With RPBE//rev-vdW-DF2, we obtain for splitting of CH3C(O)2CC(CH)O* into co-products CH3C(O)O* and CHC(C)O* on the (10-15) face of ruthenium a transition-state energy relative to the adsorbed reactant of 0.66 eV.